Simulation summary

According to r2SCAN+rVV10, a shorted capacitor of polar (Pca21) Hf0.5Zr0.5O2 (001) on Ti-ended TiN(111) and under Ir(111) (8 cation planes thick, ordered alloy, rock-salt TiN and fcc Ir strained to fit the film, abrupt single-domain model, polarization counted from cubic fluorite, polarized toward the top interface) (remark: not checked against measurements) has a mean bulk cation–anion polar displacement along the out-of-plane direction of 0.29 Å. According to r2SCAN+rVV10, a BaTiO3(001) thin-film capacitor (polar tetragonal P4mm phase) with O-terminated RuO2(110) electrodes at zero bias (short circuit) (11 cation planes thick, ending in BaO, rutile RuO2 strained to fit the film, single domain, polarity named as it started) (remark: not checked against measurements) has a mean bulk cation–anion polar displacement along the out-of-plane direction of 0.14 Å.